DFT results

[DFT (PBEsol)] AcB₆ (space group Pm3̄m): rigidity modulus = 151 GPa, E-modulus = 355 GPa
[DFT (r2SCAN)] La₃Ir₂Cu (space group Pnma): rigidity modulus = 19 GPa, E-modulus = 52 GPa
[DFT (r2SCAN)] Dy2Mn2O7 (space group Fd-3m): rigidity modulus = 123 GPa, E-modulus = 310 GPa
[DFT (r2SCAN)] BeMoO₄ (space group P3₁21): rigidity modulus = 21 GPa, E-modulus = 43 GPa
[DFT (r2SCAN)] Rb₂TlSbO₃ (space group P2₁3): rigidity modulus = 13 GPa, E-modulus = 32 GPa
[DFT (r2SCAN)] Sr2PaN3 (space group C2/m): rigidity modulus = 66 GPa, E-modulus = 167 GPa
[DFT (r2SCAN)] SrAl₂C₂ (space group Amm2): rigidity modulus = 52 GPa, E-modulus = 134 GPa
[DFT (r2SCAN)] V6C5 (space group P3112): rigidity modulus = 186 GPa, E-modulus = 447 GPa
[DFT (r2SCAN)] Ca₇Co₈N₈ (space group P4̄m2): rigidity modulus = 52 GPa, E-modulus = 131 GPa
[DFT (PBEsol)] Ag2WO4 (space group Fd-3m): rigidity modulus = 6 GPa, E-modulus = 17 GPa
[DFT (r2SCAN)] Ti₂MoSi₂ (space group P4/mbm): rigidity modulus = 116 GPa, E-modulus = 288 GPa
[DFT (r2SCAN)] Bi2Mg4O9 (space group P-3c1): rigidity modulus = 77 GPa, E-modulus = 195 GPa
[r2SCAN+rVV10] CaC₆ (space group R3̄m): rigidity modulus = 114 GPa, E-modulus = 281 GPa
[DFT (r2SCAN)] HfRuTe (space group F-43m): rigidity modulus = 67 GPa, E-modulus = 175 GPa
[DFT (r2SCAN)] Ti3Au4C2 (space group P-3m1): rigidity modulus = 67 GPa, E-modulus = 177 GPa
[DFT (r2SCAN)] Lu2ZnSe4 (space group Pnma): rigidity modulus = 29 GPa, E-modulus = 75 GPa